Computed values

* Cd₂LaNi (space group Cmcm): PBEsol mean atomic volume 20.9 Å³ per atom
* SnHgS2 (space group P-3m1): B1WC mean atomic volume 25.3 Å³ per atom
* 1T-TiS₂: rev-vdW-DF2 N(E) within ~0.2 eV of E_F 0.180 states/eV per atom, Fermi velocity averaged over the Fermi surface 2.914 10⁵ m/s, Hill-averaged shear modulus G_H 31.40 GPa, Hill-averaged Young's modulus 75.30 GPa, relative total energy (C2/m phase taken as zero) -196.9 meV/atom, polycrystalline Poisson's ratio ν (Hill average) 0.199
* KRb₅Cu₂Br₄ (space group C2/m): PBEsol calculated direct band gap 2.228 eV
* NaTaF₆ (space group P4₂/mcm), +2.25% shear strain between [001] and [110]: PET-MAD-S 1.6 (machine-learned potential) strain-induced change in total energy 0.028 meV/atom, shear stress 0.025 GPa
* NaLuRhSb (space group P4222): mBEEF N(E) within ~0.4 eV of E_F 0.365 states/eV per atom
* tetragonal SrSi₂: LDA N(E) within ~0.2 eV of E_F 0.302 states/eV per atom
* InB₅PSb₅ (space group P3m1): PET-OMat-S (machine-learned potential) heat of formation 0.32 eV atom⁻¹
* Na₅CuN₂ (space group I4/mmm), +1% uniaxial strain along [001], other dimensions held: MACE-MPA-0 (machine-learned potential) strain-induced change in total energy 0.641 meV/atom, σ (uniaxial, tension positive) 0.852 GPa
* Mg2In3MnS8 (space group R-3m): PBEsol+DMFT maximum PM-phase persistent d-shell moment 4.000 μB, largest instantaneous d-electron local moment 4.120 μB
* MnGa2Al6 (space group P-62m): PET-OMat-S (machine-learned potential) mean atomic volume 16.0 Å³ per atom
* Cu₄Al₂InBS₈ (space group C2), -1% biaxial strain in the (001) plane: TM effective mass of electrons 0.26 m_e
* Si (space group P43212): optPBE-vdW median energy of optical transitions 2.918 eV
* NiPt (space group Amm2), +0.5% uniaxial strain along [001]: MEAM (force field) strain-induced change in total energy 0.222 meV/atom, σ (uniaxial, tension positive) 1.083 GPa
* In₂S₃ (space group Cc), -4.5% uniaxial strain along [010], other dimensions held: TPSS calculated direct band gap 1.928 eV [experiment: unstrained In2S3 (β, I41/amd): smallest direct gap = 2.03 eV (300 K, optical)]
* Ca₂MgSi₂Se₇ (space group P4̄2₁m): HSE06 E_onset (α = 10 μm⁻¹) 4.078 eV, R(589 nm) 16.50 %, index of refraction at 589 nm 2.368, k at 589 nm 0.000, index of refraction at 193 nm 2.370, k at 193 nm 1.664